Computed values

Cr3Si-type Nb3Si, DFT-r2SCAN optimised crystal structure
functional: PBEsol + Boltzmann transport with a constant mean free path
remark: the same calculation in r2SCAN missed its lab check; the lattice has imaginary phonons at 295 K in one or more functionals
ordinary weak-field Hall coefficient at 295 K (negative if electron-like): 1.68 ×10⁻¹⁰ m³/C

CH3C(CH2)CH2 adsorbed on Si-terminated tetragonal MoSi2(112)
functional: rev-vdW-DF2
remark: this method missed its lab check
formation energy (against CH4(g) and H2(g)): 2.40 eV

adsorbate-free TiN(100) paired with non-crystalline SiO2 bearing 4.1 OH per square nanometre, initial uptake of HfCl4 after the inhibitor aniline (100 Pa; a full layer wherever it stays), precursor pressure of 10 Pa
functional: transition-state theory on optB88-vdW//r2SCAN+rVV10 (no better than guessing on published processes)
remark: r2SCAN+rVV10 missed its lab check on sticking probabilities; first steps on ideal surfaces, not a film's selectivity; one patch of a glass that a learned potential made; the slab has a lower form; this approach missed its lab check on selectivity; uptake on TiN(100) is rough
log10 of the uptake rate on TiN(100) over that on SiO2 (150 °C): -19.1
log10 of the uptake rate on TiN(100) over that on SiO2 (250 °C): -16.4
log10 of the uptake rate on TiN(100) over that on SiO2 (350 °C): -14.5

gaseous YOF, name: fluorooxoyttrium
functional: ωB97M-V//ωB97X-D3(BJ)
remark: not checked against measurements
vertical ionization energy: 9.02 eV
adiabatic ionization energy: 8.44 eV
vertical electron affinity: 1.06 eV
adiabatic electron affinity: 1.12 eV
anion vertical detachment energy: 1.19 eV